First-principles data

Formula & Symmetry & Case & Method & Remark & Result & experiment \\
\hline
MgVF5 & No. 15 & - & GGA-PBEsol & - & net magnetic moment μ 0.29 Bohr magnetons per atom & - \\
IrSiP & No. 31 & (010)-plane biaxial strain: +1.5%, cell clamped out of plane & optB88-vdW & doubtful: the gap is so narrow that the bands may be crossed or inverted & computed smallest valence-to-conduction band gap at the same k-point 0.610 eV & - \\
Ta2GaC MAX phase & - & - & r²SCAN & - & average volume per atom 14.2 Å3/atom & - \\
Y3GeN & No. 221 & - & PET-OMat-S (machine-learned potential) & without LO-TO splitting & highest phonon wavenumber at q = 0 (without LO–TO splitting) 445 cm⁻¹ & - \\
InGa7Se5S3 & No. 156 & at 1.5 GPa & r²SCAN+D3(BJ) & - & average volume per atom 22.9 Å3/atom & - \\
Ru5Sn2Si & No. 139 & - & r²SCAN & doubtful: it relaxed to a cell whose proportions differ from the given one's by over 8% & density of states within about 0.4 eV of the Fermi energy 0.649 states/eV per atom; DOS spin polarization near EF 18.83 %; highest spin magnetic moment among all atomic sites 1.771 Bohr magnetons & - \\
ZrNi2Si5 & No. 139 & - & AM05 & - & density of states within about 0.2 eV of the Fermi energy 0.584 states/eV per atom & - \\
AgCuCl6 & No. 148 & at 1.5 GPa & HSE & doubtful & computed bandgap energy 0.34 eV & - \\
NbB2 & No. 194 & - & r²SCAN & - & density of states within about 0.4 eV of the Fermi energy 0.111 states/eV per atom; Young's modulus E in the Hill approximation 537.2 GPa; single-crystal elastic constant C11 549.2 GPa; single-crystal elastic constant C13 132.7 GPa; single-crystal elastic constant C33 619.0 GPa; single-crystal elastic constant C44 241.5 GPa & NbB2 (P6/mmm): Young's modulus 630 GPa \\
NbWMoCo5 & Amm2 & - & PBEsol+DMFT & - & largest long-lived d-shell local moment in the paramagnetic state 0.320 Bohr magnetons; largest instantaneous d-electron local moment 1.758 Bohr magnetons; ratio of the quasiparticle effective mass to the band mass 1.440 & - \\
HfZrTi2Te8 & No. 10 & [100] axis strained uniaxially by -2.25% & HSE06+D3(BJ) & - & computed bandgap energy 0.00 eV & - \\
C16H11IO & No. 1 & at 1 GPa & LDA & - & orientationally averaged effective hole mass (harmonic average) 2.354 m0 & - \\